Task: estimate the HSE06 on r2SCAN geometries result for an O atom (bonded to 2 In, 1 Ga and 1 Zn; 3.91 Å from the defect) at an O vacancy (charge +2; the missing O was bonded to 1 In and 2 Ga; nearest metals Ga at 1.9 Å, Ga at 2.2 Å, In at 2.3 Å, Zn at 2.8 Å and Zn at 2.9 Å) in amorphous-phase InGaZnO$_{4}$ (remark: such values missed their lab check; a learned potential made the glass).
Answer: NQCC C_Q for ¹⁷O 5.14 MHz